{"compound": "Sr2SbCl", "space_group": "R-3m, #166", "method": "HSE06 hybrid DFT", "computed E_g (direct) [eV]": 1.62, "computed energy gap including spin-orbit interaction [eV]": 1.43, "theoretical density [g/cm³]": 3.91, "ΔE vs. competing phases [meV/atom]": 95}
{"compound": "chalcopyrite LiAlTe2", "system": "(101) surface plane", "method": "r2SCAN meta-GGA", "surface energy [J m⁻²]": 0.4}
{"compound": "La3InO6", "space_group": "Ia-3", "method": "r2SCAN+rVV10", "Wulff-averaged surface energy [J m⁻²]": 0.823, "Wulff shape flatness": 1, "elongation ratio of the Wulff shape": 1, "5 nm particle formation energy [eV atom⁻¹]": -3.055}
{"compound": "cubic RuO4", "method": "r2SCAN meta-GGA", "computed E_g (direct) [eV]": 2.76}